{"compound": "Si(111) (Fd-3m)/ZnSiO3(100) (C2/c) stack", "method": "r2SCAN+rVV10", "work of separation (WoS) [J m-2]": 1.45, "potential step due to the interface dipole [eV]": 0.53}